First-principles data

1. bare Ru(0001), bis(ethylcyclopentadienyl)ruthenium adsorbed on a full inhibitor layer of octylphosphonic acid (bound by OctPO3H2 → PC8H18O3* + ½ H2; 5.7 per nm²), less one molecule per cell,, 1.57 nm² cell: transition-state theory on rev-vdW-DF2//r2SCAN+rVV10 (remark: not checked against measurements; the reference layer relaxed to a lower form; with estimated vibrations) log10 k_des (k_des in s⁻¹) for desorption of the intact molecule at 150 °C 12.3
2. methyl-terminated amorphous SiO2 with residual OH (2.8 Si-CH3 and 1.4 OH per nm²), a model of SiOCH, reaction O-[C3H9Si]* + Mn(iPr-amd)2 → O-Mn(iPr-amd)* + [C3H9Si]iPr-amd (Mn(iPr-amd)2 = bis(N,N'-diisopropylacetamidinato)manganese) at a full inhibitor layer of (dimethylamino)trimethylsilane (bound by SiMe3(NMe2) + H* → SiC3H9* + C2H7N; 0.7 per nm²), 1.45 nm² cell, gas at 10 Pa: transition-state theory on HSE06-D3(BJ)//r2SCAN+rVV10 (remark: not checked against measurements; one patch of a glass that a learned potential made; the slab may have a lower form; with estimated vibrations) base-10 logarithm of the per-site net rate in s⁻¹ at 150 °C, assuming no competing reactions -21.9, base-10 logarithm of the per-site net rate in s⁻¹ at 250 °C, assuming no competing reactions -19.1, base-10 logarithm of the per-site net rate in s⁻¹ at 350 °C, assuming no competing reactions -17.1